Q: What does DFT (r2SCAN) give for Mo3Al2Si4 (space group C2)?
A: The mean atomic volume is 13.9 A^3/atom.

Q: What does DFT (PBE) give for SrLa3Te2 (space group I4mm)?
A: The mean atomic volume is 33.2 A^3/atom.

Q: What does DFT (r2SCAN) give for TiNb2ON4 (space group Cmcm)?
A: The mean atomic volume is 12.5 A^3/atom.

Q: What does DFT (r2SCAN) give for Co3AlO6 (space group C2/m)?
A: The mean atomic volume is 9.0 A^3/atom.